First-principles data

[r2SCAN] Fe2VAl [P4/mmm, #123]: wavelength at the reflectance minimum = 480 nm, reflectance at the dip minimum = 57 %
[r2SCAN+rVV10] BaSeS [Cccm, #66]: bulk modulus K = 45 GPa
[r2SCAN] Ba2Ag2Zn [C2/m, #12]: barium 5p occupation number per atom = 6.0, barycentre of the filled part of the Ba 5p band referenced to the Fermi energy = -14.31 eV, silver 4d occupation number per atom = 9.9, barycentre of the filled part of the Ag 4d band referenced to the Fermi energy = -4.99 eV, zinc 3d occupation number per atom = 10, barycentre of the filled part of the Zn 3d band referenced to the Fermi energy = -7.56 eV
[r2SCAN+U] Mn13Cr3O32 [C2/m]: depth of the opposite-spin VBM below the overall VBM = 0.76 eV, E_CBM(opposite spin) − E_CBM = 1.27 eV